When InWO4 (Cmmm) is calculated with r²SCAN+U, the ρ_calc is 8.29 g/cm³ and the ΔE vs. competing phases is -34 meV per atom. We ran r²SCAN on an orthorhombic Li₂MgCrRe₂B₆P₁₂(113) slab (Cmc2₁) (non-spin-polarized) (remark: may be polar) and found that its surface energy γ is 1.76 J/m².